## AlB5N6 (space group R32)
DFT-LDA results
remark: doubtful: it includes the strain energy of another functional's geometry
formation energy: -1.36 eV/atom

## rock-salt GeS (space group Fm-3m)
r²SCAN results
longitudinal speed of sound in a polycrystal: 5.583 km/s
transverse speed of sound in a polycrystal: 3.450 km/s
elastic Debye temperature: 420.3 K

## Ge4SnSe5 (space group I4/mmm)
WC results
computed band gap: 0.00 eV

## FeCoSeTe, nanosheet
rSCAN results
remark: doubtful
work function: 3.97 eV